Compound  Space group  Method  Remark  ΔE (vs. P4/nbm phase) [meV/atom]
HZO  Pban  SCAN  doubtful: it includes the strain energy of another functional's geometry  -21.39